Computed values

SiH3F [P21/c], +1.5% shear strain between [001] and [010] by LDA -> calculated minimum direct energy gap 5.650 eV
C$_3$IN [P2$_1$/m, monoclinic], in the C$_3$BrN lattice by r2SCAN+D3(BJ) -> calculated minimum direct energy gap 3.076 eV